compound & space group & system & functional & remark & result \\
\hline
CsHgInI6 & P312 & - & r2SCAN+D4 & - & V/N 48.6 Å³/atom \\
Zr4PtGe & I422 & - & OFR2 & - & DOS within ~0.2 eV of E_F 1.078 states/eV per atom \\
Y2InCu3O6 & C2/m & 8 GPa & DD-RSH-CAM+SOC & - & computed min. direct gap 4.278 eV \\
HfTa2VC3 & R3m & - & LDA & - & computed band gap E_g 0.00 eV \\
Sr2Rh3Sn & R-3m & - & r2SCAN+D3(BJ)-ATM+SOC & - & V/N 20.3 Å³/atom \\
Cu2Al2Se3Te & C2 & - & GGA-PBEsol & - & average electron effective mass 0.11 m₀ \\
Cs2RbRhF6 & R-3 & +1.5% shear deformation between [11-20] and [0001] & optB86b-vdW & - & computed band gap E_g 2.20 eV \\
Ca3Zn & Pm-3m & - & r2SCAN+SOC & - & computed band gap E_g 0.00 eV \\
AgBSe2 & I-42d & - & DD-r2SCANH & - & computed band gap E_g 2.72 eV \\
ordered Sr0.5Ca0.5ZrO3 & Imm2 & cell parameters taken from SrCaTi2O6 & HSE03+SOC & - & computed band gap E_g 5.38 eV \\
MoNi2Ru & P4/mmm & - & MACE-MPA-0 (machine-learned potential) & - & Voigt–Reuss–Hill shear modulus 95.96 GPa; E_Hill 254.1 GPa; elastic stiffness c11 365.5 GPa; elastic stiffness c12 169.8 GPa; elastic stiffness c13 192.0 GPa; elastic stiffness c33 325.1 GPa \\
Y3AsTe2 & P-3m1 & -0.75% (0001) biaxial strain & HSE06 & - & computed band gap E_g 0.00 eV \\
TaAl2W3 & P4/mmm & - & LDA & - & formation energy 0.07 eV per atom \\
AlBAsSb & Pmm2 & -1% (001) biaxial strain & HSE06 & - & computed band gap E_g 0.00 eV \\
MoPt2Au2 & P-3m1 & +2% axial strain in the [1-100] direction & HISS & - & DOS within ~0.2 eV of E_F 0.512 states/eV per atom; ΔE vs. the undeformed cell 3.877 meV atom⁻¹; σ_uniaxial (tensile > 0) 1.691 GPa \\
Mg2CdZn3O6 & P3m1 & -0.8% (10-10) biaxial strain & r²SCAN & - & minimum optical phonon frequency ω_min at the Γ point (imaginary modes negative) 65.79 cm⁻¹; orientationally averaged electronic relative permittivity ε_r,∞ 4.237; n_∞ (orientational average) 2.058 \\
CuAuTe2 & P3m1 & - & GGA-PBEsol & - & Debye temperature from elastic wave velocities 116.9 K \\
NbOCl2Br & C2/m & - & LDA & - & computed min. direct gap 2.148 eV \\
D03 Fe3Ga & - & - & SevenNet-l3i5 (machine-learned potential) & - & minimum optical phonon frequency ω_min at the Γ point (imaginary modes negative) 143.2 cm⁻¹ \\
BaCa4Bi2O2 & Pmm2 & - & MACE-MPA-0 (machine-learned potential) & doubtful: the cell and its end members may not have kept one structure & Ba5Bi2O2–Ca5Bi2O2 mixing energy (P4/mmm endmembers as reference) 44.23 meV atom⁻¹ \\
Rh3Pd2PtO6 & C2/m & - & MACE-MPA-0 (machine-learned potential) & - & V/N 12.6 Å³/atom \\
ordered Sr2Ir2Al0.5Ga0.5Si & I4mm & - & r2SCAN-L & - & V/N 23.4 Å³/atom \\
CdZn5S3Se3 & P3m1 & - & Stillinger-Weber (force field) & - & V/N 22.2 Å³/atom \\
Mg2LaZnHg & Cmcm & - & GGA-PBEsol & doubtful: the cell and its end members may not have kept one structure & Mg2LaZn2–Mg2LaHg2 mixing energy (I4/mmm endmembers as reference) -2.782 meV atom⁻¹ \\
Y3LuNi4Sb4 & P-43m & - & PET-OMat-S (machine-learned potential) & - & bulk modulus B_0 93 GPa \\
Cu2ZnSiS2Se2 & Fmm2 & - & GGA-PBEsol & - & bulk modulus B_0 82 GPa \\
La4ZnIn & P4/mmm & - & optB88-vdW & - & DOS within ~0.2 eV of E_F 1.437 states/eV per atom \\
nickel trialuminide & C2/m & -1% axial strain in the [100] direction & HSE06 & doubtful: it relaxed to a cell whose proportions differ from the given one's by over 8% & minimum optical phonon frequency ω_min at the Γ point (imaginary modes negative) 124.7 cm⁻¹ \\
xenon difluoride & I4/mmm & - & LDA & - & minimum optical phonon frequency ω_min at the Γ point (imaginary modes negative) 138.3 cm⁻¹ \\
Ta2MoW3 & Cmmm & - & MACE-MPA-0 (machine-learned potential) & - & formation energy -0.06 eV per atom \\
Sr2Mg2HfScAu4 & C222 & - & r²SCAN & - & DOS within ~0.2 eV of E_F 0.869 states/eV per atom \\
Ag5Ge & C2/m & - & r²SCAN & - & minimum optical phonon frequency ω_min at the Γ point (imaginary modes negative) 61.57 cm⁻¹ \\